Calculated properties

1. LaPtZn in P$\bar{6}$2m: r2SCAN shear modulus 28.9 GPa, Young's modulus 78.3 GPa, Poisson ratio 0.36, density 10.2 g/cm³, hydrostatic bulk modulus 89.3 GPa, universal anisotropy index 0.28
2. RbBe$_{2}$MoF$_{8}$ in R$\bar{3}$: r²SCAN+U mean Bader basin volume (Rb) 26.9 Å³, mean Bader basin volume (Be) 1.3 Å³, mean Bader basin volume (Mo) 12.6 Å³, mean Bader basin volume (F) 15.4 Å³
3. Nb$_{2}$Mo in I4/mmm: r2SCAN bulk modulus 203 GPa
4. MoFeP$_{2}$ in P6$_{3}$/mmc: r2SCAN permittivity at 633 nm (ε1) 8.9, permittivity at 633 nm (ε2) 16
5. La$_{2}$AgAl$_{5}$ in Cmcm: r2SCAN resistivity times mean free path along worst axis 51.4 ×10⁻¹⁶ Ω m²
6. CeSeF in P4/nmm: HSE06 calculated band gap 1.89 eV
7. NbReSi in P$\bar{6}$2m: r2SCAN states at Fermi level with spin-orbit coupling 0.71 per eV per atom
8. PrCrB4 in Pbam: r2SCAN field gradient Vzz (Cr) 2.65 ×10²¹ V/m², field gradient's asymmetry (Cr) 0.34, quadrupole coupling size (Cr) 9.61 MHz, highest NQR line (Cr) 4.90 MHz